DFT results

CH3C(CH2)OH* → CH3C(CH)OH* + H* on η2-CuAl(001) (Al/Cu-terminated, axis convention b < c < a) was studied in rev-vdW-DF2 (remark: this method missed its lab check), where its activation energy from the adsorbed reactant equals 1.54 eV and its E_TS − E(gas-phase reactant) equals -0.17 eV. Within optB88-vdW//rev-vdW-DF2, the reaction CH2CCHNH* → CH2CCHN* + H* on Al/Cu-terminated θ-CuAl2(101) (remark: the same calculation in rev-vdW-DF2 missed its lab check) is found to have an activation energy from the adsorbed reactant of 1.93 eV. *(CH3)3CNH2 → *CH3C(CH2)(CH3)NH2 + *H on Mo(110) predosed with bromine to 5.3 atoms nm⁻² (periodic surface cell of 1.12 square nanometres) was studied in rev-vdW-DF2 (remark: this method missed its lab check on clean surfaces' barriers; the layer rearranges into a higher form than its reference, and a lower one may exist), where its activation energy from the adsorbed reactant equals 0.82 eV and its coverage-induced shift of the transition-state energy from its clean-surface value, both relative to the gas phase equals 0.58 eV. the surface reaction Ir(CH2CHCHCH2)_ads → Ir(CH2CHCHCH)_ads + H_ads on single-crystal Ir(100) was studied in rev-vdW-DF2 (remark: this method missed its lab check), where its activation energy from the adsorbed reactant equals 0.45 eV. Within optB88-vdW//rev-vdW-DF2, the reaction HfCp2NCl* → HfCp2N* + Cl* on Hf/N-terminated HfN(100) (remark: the same calculation in rev-vdW-DF2 missed its lab check) is found to have an activation energy from the adsorbed reactant of 0.89 eV. *CH3CH2I → *C2H5 + *I on Rh(111) predosed with chlorine to 6.0 atoms nm⁻² (periodic surface cell of 1.01 square nanometres) was studied in RPBE//rev-vdW-DF2, where its activation energy from the adsorbed reactant equals 1.14 eV, its transition-state energy relative to the separately adsorbed products equals 1.49 eV and its coverage-induced shift of the transition-state energy from its clean-surface value, both relative to the gas phase equals 0.95 eV. Within optB88-vdW//rev-vdW-DF2, Ni(CH2CHCH2)2* → Ni(CH2CHCH2)* + CH2CHCH2* on Si-terminated NiSi2(111) with 5.2 CH2CHCH2 nm⁻² preadsorbed (periodic surface cell of 1.15 square nanometres) (remark: the same calculation in rev-vdW-DF2 missed its lab check on clean surfaces' barriers; the surface itself rearranges; it may split as it lands; the layer has a lower arrangement that the search missed; the layer rearranges into a higher form than its reference, and a lower one may exist; the search may have missed a lower arrangement of the layer) is found to have an activation energy from the adsorbed reactant of 0.73 eV. Within r2SCAN+rVV10//rev-vdW-DF2, the reaction CHCC* → CCC* + H* on Si-terminated Mo5Si3(110) (remark: the same calculation in rev-vdW-DF2 missed its lab check) is found to have an activation energy from the adsorbed reactant of 1.05 eV. Within RPBE//rev-vdW-DF2, the Ta(CH3)3Cl–Cl bond-breaking step Ta(CH3)3Cl2* → Ta(CH3)3Cl* + Cl* on Al-terminated Al3Ta(110) with 3.6 CH3CH(CH2)CH3 nm⁻² preadsorbed (periodic surface cell of 1.4 square nanometres) (remark: the barrier may be too high, as the path starts above the reactants' lowest state; the saddle has no imaginary mode on a rigid slab; the layer rearranges into a higher form than its reference, and a lower one may exist; the reactant is unbound in this method, so this means little) is found to have an activation energy from the adsorbed reactant of 1.41 eV. Within r2SCAN+rVV10//rev-vdW-DF2, the elementary step *SiCH3 → *CH3 + *Si on the Co/Si-terminated (110) facet of CoSi2 (remark: the same calculation in rev-vdW-DF2 missed its lab check) is found to have an activation energy from the adsorbed reactant of 1.89 eV. the reaction SiH3F* → SiH3* + F* on Si-terminated ZrSi2(021) (axes c < a < b) was studied in optB88-vdW//rev-vdW-DF2 (remark: the same calculation in rev-vdW-DF2 missed its lab check; DFT didn't follow the whole path), where its activation energy from the adsorbed reactant equals 0.52 eV and its E_TS − E(gas-phase reactant) equals 0.03 eV. Within rev-vdW-DF2, the reaction Co(acac)2* → Co(CH3C(O)CHC(CH2)O)(acac)* + H* on Co/Si-terminated CoSi(100) precovered with 14.1 Si per nm² (1.56 nm² cell, acac: acetylacetonate) (remark: this method missed its lab check on clean surfaces' barriers; the surface itself rearranges; an adsorbed state may be short-lived) is found to have an activation energy from the adsorbed reactant of 1.26 eV. the reaction NiCp(NO)* → Ni(Cp)* + NO* on Al-terminated Ni2Al3(10-11) was studied in rev-vdW-DF2 (remark: this method missed its lab check; it probably has a faster way to split; only an estimate, as no saddle converged; further bonds break past the saddle), where its activation energy from the adsorbed reactant equals 0.33 eV and its E_TS − E(gas-phase reactant) equals -2.92 eV. Within optB88-vdW//rev-vdW-DF2, the reaction CH3NCH2* → CH3NCH* + H* on Al-terminated D023-ZrAl3(110) (remark: the same calculation in rev-vdW-DF2 missed its lab check) is found to have an activation energy from the adsorbed reactant of 0.74 eV and an E_TS − E(gas-phase reactant) of -0.90 eV. Within r2SCAN+rVV10//rev-vdW-DF2, the reaction cyclo[CH(SiI3)CHCHCHCH]* → (Cp)* + SiI3* on Mo/Si-terminated tetragonal MoSi2(110) (remark: the same calculation in rev-vdW-DF2 missed its lab check; the path may rise further; only an estimate, as no saddle converged) is found to have an activation energy from the adsorbed reactant of 0.22 eV and an E_TS − E(gas-phase reactant) of -2.68 eV. Within rev-vdW-DF2, SiH3CH3* → SiH2CH3* + H* on Si-terminated C54-TiSi2(111) with 17.6 Ti/nm² preadsorbed (periodic surface cell of 1.36 square nanometres) (remark: this method missed its lab check on clean surfaces' barriers; the program warned about an electronic state; an adsorbed state may be short-lived; it may split as it lands) is found to have an activation energy from the adsorbed reactant of 0.04 eV. Within rev-vdW-DF2, the reaction SiH4* → SiH3* + H* on Si-terminated PtSi(011) (axes b < a < c) precovered with 3.8 CH3 per nm² (periodic surface cell of 1.58 square nanometres) (remark: this method missed its lab check on clean surfaces' barriers) is found to have an activation energy from the adsorbed reactant of 0.58 eV, a transition-state energy relative to the separately adsorbed products of 1.82 eV and an E_TS − E(gas-phase reactant) of 0.32 eV. the reaction Al(N(CH3)2)3* → Al(N(CH3)2)2* + N(CH3)2* on Al/Ni-terminated NiAl(110) precovered with 2.4 dmap per nm² (1.64 nm² cell, dmap: 1-dimethylamino-2-propoxide) was studied in optB88-vdW//rev-vdW-DF2 (remark: the same calculation in rev-vdW-DF2 missed its lab check on clean surfaces' barriers; the surface itself rearranges; the layer rearranges into a higher form than its reference, and a lower one may exist; the layer has a lower arrangement that the search missed), where its activation energy from the adsorbed reactant equals 0.83 eV. the reaction Ru(CH2CHCHCH2)(PhEt)* → Ru(PhEt)* + CH2CHCHCH2* on Ru(0001) precovered with 3.8 NH per nm² (1.59 nm² cell, PhEt: ethylbenzene) was studied in RPBE//rev-vdW-DF2 (remark: a bond is so stretched that an adsorbate may be little more than its pieces; the barrier may be far too high, as the path may not begin at the reactant's lowest pose; DFT didn't follow the whole path; the reactant is unbound in this method, so this means little), where its activation energy from the adsorbed reactant equals 1.03 eV. the bond-breaking step that turns adsorbed SiClI2 into adsorbed SiI2 plus chlorine adatom on Si/Ti-terminated Ti5Si3(0001) was studied in rev-vdW-DF2 (remark: this method missed its lab check; the program warned about an electronic state; an earlier saddle may be higher; further bonds break past the saddle), where its activation energy from the adsorbed reactant equals 0.17 eV. the reaction CH3C(C)NCCHN* → CH3C(C)NC* + HCN* on Al/Co-terminated CoAl(110) precovered with 14.3 Al per nm² (0.91 nm² cell) was studied in r2SCAN+rVV10//rev-vdW-DF2 (remark: the same calculation in rev-vdW-DF2 missed its lab check on clean surfaces' barriers; an adsorbed state may be short-lived; the barrier may be too high, as the path starts above the reactants' lowest state; the surface itself rearranges; the barrier may be too low, as DFT didn't follow the whole path; the slab's lower magnetic state isn't used), where its activation energy from the adsorbed reactant equals 1.72 eV. Within RPBE//rev-vdW-DF2, the reaction SiCl3N(C(CH3)(NCH(CH3)2))(CH(CH3)2)* → SiCl2N(C(CH3)(NCH(CH3)2))(CH(CH3)2)* + Cl* on Ni/Si-terminated NiSi(010) (axes b < a < c) (remark: a lower, chelated state may have been missed; may include a sideways shift of the top layer, which this method favours; the reactant is unbound in this method, so this means little) is found to have an activation energy from the adsorbed reactant of 1.34 eV. Si3H8* dissociating into SiH3SiH2* and SiH3* on Si-terminated RhSi (MnP type) (011) (indexed with b < a < c) precovered with 12.6 Si per square nanometre (periodic surface cell of 1.58 square nanometres) was studied in r2SCAN+rVV10//rev-vdW-DF2 (remark: the same calculation in rev-vdW-DF2 missed its lab check on clean surfaces' barriers; the search may have missed a lower arrangement of the layer), where its activation energy from the adsorbed reactant equals 0.71 eV, its transition-state energy relative to the separately adsorbed products equals 1.91 eV and its E_TS − E(gas-phase reactant) equals 0.15 eV. Within optB88-vdW//rev-vdW-DF2, the reaction AlH(CH3)2* → AlH(CH3)* + CH3* on Al-terminated RuAl(100) precovered with 22.3 Ru per nm² (1.07 nm² cell) (remark: the same calculation in rev-vdW-DF2 missed its lab check on clean surfaces' barriers; a bond is so stretched that an adsorbate may be little more than its pieces; the program warned about an electronic state; an adsorbed state may be short-lived; it may split as it lands; the layer has a lower arrangement that the search missed; the layer is metastable; further bonds break past the saddle) is found to have an activation energy from the adsorbed reactant of 0.07 eV.